crystal	space group	system	method	remark	result
Cl8TiZr	No. 3	-	PET-OMAD-S+D3(BJ) (machine-learned potential)	-	softest optical mode frequency at q = 0 (negative if unstable) 46.85 1/cm
tetragonal zircon BiVO4	I41/amd	-	PBE	-	relative total energy (I41/a phase taken as zero) -22.33 meV/atom
MoGa	Cmcm	-	optB88-vdW	-	DOS within ~0.2 eV of EF 0.806 states/eV per atom; mean Fermi speed 3.731 10⁵ m/s
AgAu2N	No. 123	(001)-plane biaxial strain: -0.5%	HSE06+D3(BJ)	doubtful: it includes the strain energy of another functional's geometry	energy difference ΔE with respect to the unstrained lattice 0.656 meV/atom